DFT results

We ran DFT-PBEsol on Hf3ZrSe8 in P-3m1 (remark: doubtful: it includes the strain energy of another functional's geometry) and found that its enthalpy of formation is -1.34 eV/atom.

We ran r²SCAN+rVV10 on NaAgP$_4$Bi$_2$Se$_{12}$ in P1 (remark: doubtful: it includes the strain energy of another functional's geometry) and found that its enthalpy of formation is -0.31 eV/atom.

We ran PET-OMat-S (machine-learned potential) on a 2D form of yttrium monochloride in R$\bar{3}$m (1 layer) (remark: doubtful: it includes the strain energy of another functional's geometry) and found that its enthalpy of formation is -1.64 eV/atom.

When BiSb$_3$Te$_6$ in Cm is calculated with rev-vdW-DF2 (remark: doubtful: it includes the strain energy of another functional's geometry), the enthalpy of formation is -0.09 eV/atom.

When ordered Sn$_{0.25}$Si$_{0.75}$ in I$\bar{4}$2d is calculated with LAK (remark: doubtful: it includes the strain energy of another functional's geometry), the enthalpy of formation is 0.67 eV/atom.

We ran MACE-MPA-0 (machine-learned potential) on Zr$_2$N in P4$_2$/mnm and found that its enthalpy of formation is -1.26 eV/atom.

We ran DFT-PBEsol on MnNi$_3$Ti$_2$O$_8$ in R$\bar{3}$m and found that its enthalpy of formation is -1.82 eV/atom.

We ran optB88-vdW on NbW3Se8 in Pmm2 (remark: doubtful: it includes the strain energy of another functional's geometry) and found that its enthalpy of formation is -0.61 eV/atom.

We ran RPBE on Co4HfZrSi4 in C2/m (remark: doubtful: it includes the strain energy of another functional's geometry) and found that its enthalpy of formation is -0.71 eV/atom.

When In$_2$AlGa$_3$N$_6$ in P1 is calculated with DFT-PBEsol, the enthalpy of formation is -0.53 eV/atom.

When ordered PdSi$_{0.25}$Ge$_{0.75}$ in Pm is calculated with DFT-PBEsol, the enthalpy of formation is -0.54 eV/atom.

When CuBiOTe in P4/nmm is calculated with MACE-MPA-0 (machine-learned potential), the enthalpy of formation is -0.65 eV/atom.